First-principles data

Calculations on a substitutional Cu impurity in c-silicon (charge +1, spin 1, about C3v symmetry, nucleus: Cu with 4 Si at 2.35 to 2.42 Å, part of the defect and with the most spin) with DD-PBE0 on HSE06 geometries (remark: transition-metal guests' couplings missed their lab check; the ground state is unsure; the orbital term is left out, and may be large) yield an anisotropic part (A∥ − A_iso)/2 of the ⁶³Cu hyperfine interaction of -28.2 MHz. Calculations on the (3 2 3̄) facet of tungsten disilicide (C11b structure, unreconstructed, vicinal to (110)) with RPBE on rescaled PBEsol geometries (remark: not checked against measurements) yield a work function φ of 4.24 eV. Calculations on wurtzite-type GaN substituted with calcium on 12.5% of the cation sites and compensating nitrogen vacancies on 4.17% of the nitrogen sites (zero stress, one Ga₄₂Ca₆N₄₆ special quasirandom structure (SQS)) with r2SCAN+rVV10 (remark: this method missed its lab check; the gap is narrow, which makes responses unsure) yield an ε∞ (E ⊥ c) of 6.13 and an extraordinary component of the high-frequency dielectric tensor, E ∥ c of 6.32. Calculations on HfCl4 adsorbed on a full inhibitor layer of acetic acid (bound by AcOH + OH* → C2H3O2* + H2O; 4.1 per nm²), less one molecule per cell, on amorphous TiO₂ with 4.1 OH/nm² (cell footprint 1.46 nm²) with r2SCAN+rVV10 (remark: not checked against measurements; one patch of a glass that a learned potential made) yield a molecular adsorption energy (negative if bound) of -1.19 eV. Calculations on the gas-phase dissociative ionization e⁻ + WF5(OEt) → WF4(OEt)⁺ + F + 2 e⁻ with PBE0-D3(BJ)//ωB97X-D3(BJ) (remark: not checked against measurements) yield a thermodynamic threshold (T = 0 K) of 12.59 eV. Calculations on anatase-type TiO₂ with 1 Mg on the Ti sublattice and 1 Mg in interstitial positions per 8 formula units (space group P1, fully optimized lattice, most stable atomic arrangement found) with HSE06 on r2SCAN+rVV10 geometries (remark: not checked against measurements) yield a calculated bandgap of 3.59 eV. Calculations on a two-atom system of uncharged Cl and Br in free space (different orbitals for different spins, lowest state found) with scalar-relativistic r2SCAN yield a number of unpaired electrons (nα − nβ) at r = 0.2 Å of 2, a number of unpaired electrons (nα − nβ) at r = 0.25 Å of 2, a number of unpaired electrons (nα − nβ) at r = 0.3 Å of 2, a number of unpaired electrons (nα − nβ) at r = 0.35 Å of 2, a number of unpaired electrons (nα − nβ) at r = 0.4 Å of 2 and a number of unpaired electrons (nα − nβ) at r = 0.45 Å of 2. Calculations on a free-standing (110) film of 5 cation layers cut from polar orthorhombic (Pmn21) HfO2 (indexed on a 3.4 × 5.1 × 3.8 Å cell, bare) with r2SCAN+rVV10 (remark: not checked against measurements; the k-mesh can miss a band edge) yield a mean electron affinity χ of the two faces, referenced to the bulk conduction band minimum of 2.91 eV.